DD-RSH-CAM predicts that CsAuHgSe2 [Cmme] (on the lattice of CsAuHgS2) has a theoretical direct gap E_g,dir of 2.671 eV.